DFT results

| Formula | Space group | Functional | Electronic dielectric permittivity εel (r2SCAN meta-GGA) |
|---|---|---|---|
| KScSe2 | R-3m | r²SCAN | 5.76 |